Formula; System; Theory; Remark; Result
amorphous indium-gallium oxide (1:5 In:Ga); "O atom (neighbours Ga at 1.77 Å (which has 4 O), Ga at 1.82 Å (3 O); 2.96 Å from the defect) at an O vacancy (charge 0; the missing O was bonded to 3 Ga; nearest metals Ga at 1.5 Å, Ga at 1.5 Å, Ga at 3.4 Å, Ga at 3.7 Å and Ga at 3.7 Å), 1 eV broadening, energy scale calibrated to ZnO's measured peak"; r²SCAN with half a core hole; "not checked against measurements; a learned potential made the glass; includes a lasting rearrangement of the glass"; "peak cross-section of the O K-edge absorption (1st of 5 peaks) 0.80 Mb; peak cross-section of the O K-edge absorption (2nd of 5 peaks) 0.78 Mb; peak cross-section of the O K-edge absorption (3rd of 5 peaks) 0.86 Mb; peak cross-section of the O K-edge absorption (4th of 5 peaks) 0.70 Mb; peak cross-section of the O K-edge absorption (5th of 5 peaks) 0.57 Mb"
gaseous CrO3; name: chromium trioxide; binary-encounter-Bethe (BEB) theory on G0W0 levels//ωB97X-D3(BJ); not checked against measurements; "peak total electron-impact ionization cross section 7.83 Å²; electron energy at the peak of the ionization cross section 102 eV"